According to r2SCAN+rVV10, orthorhombic TlInSiS4 [Pnma, orthorhombic] has a shortest Si–S bond length of 2.11 Å, a shortest In–S bond length of 2.41 Å and a shortest Tl–S bond length of 3.09 Å.

According to DFT-HSE06, tetragonal YSeS [I4/mmm, tetragonal] has a calculated bandgap energy of 0.0 eV.

At the DFT-r2SCAN level, tetragonal Ti5Ru4Al [P4/mmm, tetragonal] shows an elastic shear modulus of 100 GPa, an elastic modulus of 257 GPa, a ν of 0.28, a mass density of 7.58 g cm⁻³, a B of 196 GPa and a universal anisotropy index A^U of 0.17.

According to r2SCAN+U, ZnVAs2O7 [P21/c] has a net magnetic moment μ of 0.1 Bohr magnetons per atom.